GGA-PBEsol gives a single Hf adatom on Pd(111) a closest Pd separation at the energetically most favourable adsorption site of 2.38 Å, an adatom z coordinate at its ground-state site, with the clean surface's topmost atom at z = 0 of 1.70 Å, a Bader charge at the most stable site of 1.36 e, an adatom spin moment magnitude (Hirshfeld) at the preferred adsorption site of 0.00 Bohr magnetons and an energy in the hcp hollow less that in the fcc hollow of -0.084 eV.